formula & space group & theory & result \\
\hline
KRbSnCl$_6$ & P3m1 & PET-MAD-S 1.6 (machine-learned potential) & volume 28.9 Å³/atom \\
NaIBr2 & R-3m & HSE06 & calculated smallest direct gap 2.302 eV \\